{"compound": "Al4As3B4N5", "space_group": "P3m1", "method": "r²SCAN", "DOS near EF (about ±0.4 eV) [states/eV per atom]": 0.115}
{"compound": "Bi3Eu", "space_group": "P4/mmm", "method": "r²SCAN", "remark": "doubtful", "DOS near EF (about ±0.4 eV) [states/eV per atom]": 0.859}
{"compound": "ordered W0.5Mo0.5B2", "space_group": "P6_3mc", "method": "GGA-PBEsol", "DOS near EF (about ±0.4 eV) [states/eV per atom]": 0.287, "total energy with respect to the P-3m1 configuration with 14% unlike-atom pairs [meV atom⁻¹]": -0.345}
{"compound": "Al6As3PSb2", "space_group": "P3m1", "method": "revPBE", "DOS near EF (about ±0.4 eV) [states/eV per atom]": 0.329}